Calculated properties

When RhPoBr in C2/m, No. 12 is calculated with r2SCAN with spin–orbit coupling, the valence spin splitting is 0.00 meV, the valence spin splitting coefficient α is 0.00 eV Å, the conduction spin splitting is 0.00 meV and the conduction spin splitting coefficient α is 0.00 eV Å. When CaY₂MgAu₄ in R-3m, No. 166 is calculated with r2SCAN meta-GGA, the computed band gap is 0.0 eV. We ran r2SCAN+rVV10 on TlLuTe2 in R-3m and found that its electron density of states mass is 2.3 m_e, its effective density of conduction states at 300 K is 8.6e+19 per cm³, its distance to the next conduction band is 0.28 eV, its hole mass is 0.22 m_e, its hole density of states mass is 0.22 m_e and its effective density of valence states at 300 K is 2.6e+18 per cm³. We ran r2SCAN meta-GGA on HfZr₂Al in P4/mmm, No. 123 and found that its states at the Fermi level is 0.98 per eV per atom. We ran r2SCAN meta-GGA on BaIr₂GeP in I4mm, No. 107 and found that its states at Fermi level with spin-orbit coupling is 0.36 per eV per atom. When CaAu₅Al₂ in Immm, No. 71 is calculated with r2SCAN meta-GGA, the volume is 20 Å³ per atom. We ran r2SCAN meta-GGA on CaPtAuSb2 in P21/m and found that its unscreened plasma energy of free electrons is 3.55 eV, its least unscreened plasma energy over polarisations is 2.56 eV, its lowest plasmon is 12.79 eV, its sunlight absorbed by an opaque piece is 45 %, its daylight through a 10 nm film is 32 % and its width of hyperbolic range is 0.00 eV. When Pd₂PtAg₅ in Pbam, No. 55 is calculated with r2SCAN meta-GGA, the field gradient Vzz (Pd) is 1.35 ×10²¹ V/m², the field gradient's asymmetry (Pd) is 0.37, the quadrupole coupling size (Pd) is 21.5 MHz and the highest NQR line (Pd) is 6.30 MHz.